Computed values

Within r²SCAN+rVV10, an inhibitor layer of benzaldehyde (bound by benzaldehyde + H* → C7H7O*) on a-SiO2 slab with 4.1 surface OH per nm² (in-plane cell area 1.45 nm², areal density of 0.7 molecules/nm²) (remark: one patch of a glass that a learned potential made; the slab has a lower form; this layer may not form) is found to have a highest occupied Kohn-Sham eigenvalue of the slab, measured from the vacuum level of -6.81 eV and a slab CBM vs. vacuum of -1.83 eV. Within r²SCAN+rVV10, the etch step H2O2(g) → H2O (near the surface, with no covalent bond to it) + O (on the site's own Si and its neighbour Si), with the surface's Si-Si (the named bond) parted (the first reaction of H2O2 near the Si-Si chain bond of (*Si)(*SiH)SiF2; once the site has reacted with 1 HF) on Si(110):H (1 H per top Si) (supercell cross-section 1.25 nm²) (remark: its k-points omit Γ, so the gap may be too wide) is found to have a position of the slab's highest filled level prior to reaction, with the vacuum level set to zero of -5.50 eV and an E_LUMO − E_vac of the slab before reaction of -3.45 eV. Within r²SCAN+rVV10, the etch step PF3(g) → F (on 1 Si) + PF2 (on 1 N), with the surface's N-Si and N-Si parted (PF3 breaking its P-F bond) on clean β-Si3N4(10-10) surface (supercell cross-section 1.32 nm²) is found to have a position of the slab's highest filled level prior to reaction, with the vacuum level set to zero of -5.13 eV, an E_LUMO − E_vac of the slab before reaction of -3.27 eV and an out-of-plane dipole change per cell with the reaction products still adsorbed (relative to the surface before reaction, positive outwards) of -0.03 e Å. Within r²SCAN+rVV10, the etch step (*Ge)2(*GeCl)GeCl + MeOH(g) → (*Ge)2(*GeCl)Ge(OCH3) + HCl(g) (MeOH replacing Cl) on Cl-Ge(100) surface (2×1, 1 Cl on each dimer atom) (supercell cross-section 1.28 nm²) (remark: its k-points omit Γ, so the gap may be too wide) is found to have a position of the slab's highest filled level prior to reaction, with the vacuum level set to zero of -6.41 eV, an E_LUMO − E_vac of the slab before reaction of -5.10 eV, a slab HOMO energy vs. vacuum after reaction, with any gas-phase product removed of -6.18 eV and a lowest unoccupied orbital energy ε_LUMO of the slab relative to E_vac (post-step, any volatile product removed) of -4.85 eV.